Within vdW-DF3-opt2, the (100) surface plane of tetragonal Hf4Rh3Zn (space group #139) (thickness t = 11.6 Å) is found to have a N(E) within ~0.2 eV of EF of 0.669 states/eV per atom.

A substitutional vanadium impurity at the Zr site in rhombohedral Se8TiZr3 (space group #166) (site fraction 1/6) was studied in DFT (r2SCAN) (remark: doubtful: it includes the strain energy of another functional's geometry), where its substitution energy E_sub equals 2.64 eV.

A neutral As-on-Ga antisite (site 6 of 8) in monoclinic As3Ga8P2Sb3 (space group #6) (32-atom supercell) was studied in DFT (PBEsol), where its calculated energy gap between occupied and unoccupied states equals 0.000 eV.

The (110) surface plane of half-Heusler BiPdYb (thickness t = 4.7 Å) was studied in BLYP, where its N(E) within ~0.2 eV of EF equals 0.988 states/eV per atom.

Within DFT (r2SCAN), a neutral Cu-on-Ni antisite in orthorhombic Cu5Ni (space group #38) (36-atom supercell) is found to have a mean outward relaxation of the nearest neighbours around the defect of 0.011 angstrom and a max. displacement of host atoms of 0.013 angstrom.

A neutral Pt-on-Ag antisite in monoclinic Ag2La3Pt7 (space group #12) (36-atom supercell) was studied in DFT (r2SCAN), where its mean outward relaxation of the nearest neighbours around the defect equals -0.048 angstrom and its max. displacement of host atoms equals 0.273 angstrom.

Within hybrid DFT (HSE06), a substitutional Sc impurity at the Hf site in tetragonal HfO4Zr (space group #109) (site fraction 1/4) (remark: doubtful: the cells may differ in a second way, such as a distortion that only some of them made, so their differences needn't come from the stated change) is found to have a c of 10.41 angstrom, a mean dopant–neighbour distance over the 4 closest atoms of 2.065 angstrom and a relative variation of the volume per atom of 1.584 %.

The (001) surface plane of monoclinic BiO4Sc (space group #13) (thickness t = 10.6 Å) was studied in DFT (r2SCAN), where its specific surface energy equals 1.38 J/m^2.

A two-dimensional structure of trigonal GeSe3Sn (space group #162) (1L nanosheet) was studied in r2SCAN+rVV10, where its average nearest-neighbor distance ⟨dNN⟩ equals 2.464 angstrom, its vertical distance between the top and bottom atoms equals 3.746 angstrom and its lattice parameter a equals 6.652 angstrom.

Within BEEF-vdW, a substitutional Pt impurity at the Cu site (site 2 of 4) in tetragonal AuCu9Pd2 (space group #123) (site fraction 1/36) is found to have a N(E) within ~0.4 eV of EF of 0.312 states/eV per atom.

trigonal AsO6PtTl (space group #149) was studied in HSE12s, where its calculated Eg (direct) equals 2.493 eV.

The (001) surface plane of cementite-type CCr3 (thickness t = 6.7 Å) was studied in hybrid DFT (HSE06) (remark: doubtful: it includes the strain energy of another functional's geometry), where its specific surface energy equals 2.94 J/m^2.

A substitutional Zn impurity at the Mg site in orthorhombic IrMgP (space group #62) (site fraction 1/8) was studied in DFT (PBEsol), where its N(E) within ~0.4 eV of EF equals 0.325 states/eV per atom.

The (010) surface plane of orthorhombic GeZr (space group #63) (thickness t = 15.1 Å) was studied in hybrid DFT (HSE06), where its vacuum work function equals 3.37 eV.

Within r2SCAN-L, the (10-11) surface plane of rhombohedral Ir2PdY4 (space group #166) (thickness t = 12.3 Å) is found to have a N(E) within ~0.2 eV of EF of 0.714 states/eV per atom.

tetragonal CrMn2Ni5 (space group #139) was studied in PET-OMat-S (machine-learned potential), where its bulk modulus equals 177 GPa.